compound & system & functional & remark & one-third of the trace of the ¹⁷O hyperfine tensor [MHz] & smallest-magnitude principal component of the oxygen-17 hyperfine interaction [MHz] & intermediate-magnitude principal value of the ¹⁷O hyperfine tensor [MHz] & ¹⁷O hyperfine principal value (largest in magnitude) [MHz] \\
\hline
a-InGaZnO$_4$ (low density, 5.24 g/cc) & O atom (neighbours Ga at 1.86 Å (which has 4 O), In at 2.08 Å (4 O), In at 2.12 Å (5 O); 2.5 Å from the defect) at an O vacancy (charge +1; the missing O was bonded to 1 In and 2 Zn; nearest metals Zn at 2.0 Å, In at 2.2 Å, Zn at 2.9 Å, Ga at 3.1 Å and Ga at 3.3 Å) & LAK on r²SCAN geometries & not checked against measurements; a learned potential made the glass; it may ionize in a larger cell; this form is never the stable one in HSE06 & -111 & -105 & -105 & -122 \\